According to r2SCAN molecular dynamics, the recoil ejection of Si from the surface of Si(111), with one H on each top Si atom, then modified (added HF: 1.7 per nm²) (kick along the outward normal to the Si atom and not to its ligands, which has 1 Si-Si, 2 Si-F and 1 Si-H bonds to the surface or its ligands and lies 0.65 Å below the highest atom, 1.15 nm² cell at 0 K, one trajectory after a recoil of 5.19 eV) (remark: may be off, as the trajectory didn't conserve energy well) has an angle of its flight from the normal (as the SiHF2 comes clear) of 18 degrees, a kinetic energy of its lateral motion (as the SiHF2 comes clear) of 0.04 eV, a kinetic energy of its rotation and vibration (as the SiHF2 comes clear) of 1.63 eV, a kinetic energy of the slab (as the SiHF2 comes clear) of 0.17 eV and a largest displacement in the slab (as the SiHF2 comes clear) of 0.14 Å.

According to PBEsol on r2SCAN+rVV10 geometries, a shorted capacitor of polar (Pca21) Hf0.5Zr0.5O2 (001) on Ti-ended TiN(111) and under Al(111) (8 cation planes thick, ordered alloy, rock-salt TiN and fcc Al strained to fit the film, abrupt single-domain model, polarization counted from cubic fluorite, polarized away from the top interface) (remark: the same calculation in HSE06 missed its lab check; the top electrode is strained by up to 6.9%; an electrode reconstructed; the film became distorted at an interface) has an electron barrier (interface that the polarization points away from) of 1.09 eV, an electron barrier (interface that the polarization points toward) of 0.29 eV, a hole barrier (interface that the polarization points away from) of 2.89 eV and a hole barrier (interface that the polarization points toward) of 3.69 eV.

At the optB88-vdW on rev-vdW-DF2 geometries level, an ordered monolayer of the thiol C6H6S (R-SH → RS* + ½ H2, R = phenyl) on unpassivated tetragonal W2N(001) slab with the β-Mo2N structure (3.64 × 10¹⁴ molecules/cm², 2 per cell) (remark: not checked against measurements; the uncoated surface has a lower, rebuilt form; a ring has leant over, and binds through its carbons) shows a reaction energy per molecule (from the uncoated surface and the gas, negative if favourable) of -2.67 eV.

At the r2SCAN+rVV10 on rev-vdW-DF2 geometries level, an ordered monolayer of the carboxylic acid C12H24O3 (R-COOH → RCOO* + ½ H2, R = 11-hydroxyundecyl) on bare Ta(110) surface (3.72 × 10¹⁴ molecules/cm², 2 per cell) (remark: this kind of calculation missed its lab check; such changes were mostly too negative; a carboxylate has bent over, and binds through its carbon too) shows a change in work function on coating of -1.24 eV.